Computed values

Compound	Symmetry	Method	Spectral width of the hyperbolic regime [eV]	Absorptive part ε$_2$ of the interband dielectric function averaged from 800 to 2500 nm
Sc5Ni4Pd	P4/mmm	DFT (r2SCAN)	0.00	13
InPt$_3$Ca$_2$Ge$_4$	P$\bar{4}$m2	DFT (r2SCAN)	0.00	27
Ag$_2$Mg$_9$Sr$_3$	Immm	DFT (r2SCAN)	0.00	42
In$_2$Ag$_9$Sr$_3$	Immm	DFT (r2SCAN)	0.00	48
AlZn$_4$Au$_3$Ca$_2$	P$\bar{4}$m2	DFT (r2SCAN)	0.00	38
YAu3Ga2	C2/m	DFT (r2SCAN)	0.00	48
GaZnAg$_3$Mg	P2$_1$/m	DFT (r2SCAN)	0.00	71
Zn$_2$Mg$_{15}$Y$_2$	R$\bar{3}$m	DFT (r2SCAN)	0.00	65